First-principles data

[LDA] Fe2Mo2N [P4/mmm] (remark: doubtful: it includes the strain energy of another functional's geometry): E_form = -0.17 eV per atom
[r2SCAN] MgB2TiO6 [R-3] (remark: doubtful: it includes the strain energy of another functional's geometry): E_form = -2.95 eV per atom